Calculated properties

compound	system	method	remark	result
mixed H/F-terminated Ge(100)-(2×1), made from the one-H-per-dimer-atom surface by replacing 4.7 H per nm² with F	reaction H(surface) + HF(g) → F(surface) + H2(g), 1.28 nm² surface cell	rev-vdW-DF2//r2SCAN+rVV10	r2SCAN+rVV10 missed its lab check on metals	integral reaction energy at this coverage, averaged from zero coverage -0.32 eV; mean differential reaction energy over the coverage step from 3.1 per nm² to this coverage -0.22 eV
reaction Ni(CH2CHCH2)(Cp)* → Ni(CH2CHCH)(Cp)* + H* on Ni/Si-terminated NiSi(111) precovered with 2.6 N(CH3)2 per nm²	surface cell area 1.16 nm²	harmonic transition-state theory on rev-vdW-DF2	this method missed its lab check on clean surfaces' barriers; the layer rearranges into a higher form than its reference, and a lower one may exist; the barrier may be too low, as DFT didn't follow the whole path; any barrier to entering the layer is left out; may be too fast, as any rise to the separated fragments isn't counted	common logarithm of the reaction probability per surface collision from the gas phase at 300 °C, layer blocking not included -3.7